Calculated properties

Compound  Symmetry  System  Method  Remark  Density of states within about 0.2 eV of the Fermi energy [states/eV per atom]
BaAg2GaSn  P4/nmm  (100) surface, 9.5 Å film  DFT-HSE06  -  0.419
TaNb2  -  (001) film, about 10 Å thick, with Ni for the outermost Nb  SCAN+rVV10  doubtful: the cell isn't fully relaxed  1.117
TaNb2Mo3  Amm2  -  WC  -  0.655
MoRu  C2  (100) surface, 7.0 Å film  vdW-DF-cx  -  1.074
Ti₃Co₂Al₃ intermetallic  P6̄2m  (101̄0) facet, 11.6 Å film  DFT-PBEsol  -  0.791
Y₂NiZn intermetallic  Fm3̄m  (1 1 0) facet, 12.1 Å film  MS1  -  0.655
Pd₂Au₈Al intermetallic  C2/m  (1 0 0) facet, 20.7 Å film  DFT-HSE06  -  0.300
Au₃Cu intermetallic  I4/mmm  -  r2SCAN+SOC  doubtful  0.252
zirconium niobium antimonide ZrNbSb  Pnma  (1 0 0) facet, 14.7 Å film  r2SCAN+SOC  -  0.638
yttrium hafnium phosphide Y₂HfP₃  I4/mmm  (1 1 0) facet, 13.6 Å film  DFT-HSE06  -  0.229
VPd₂Ag intermetallic  P4/mmm  (1 1 0) facet, 5.9 Å film  DFT-r2SCAN  -  0.883
Y4RuPt3  P4/mmm  (110) surface, 9.7 Å film  DFT-PBEsol  doubtful  0.575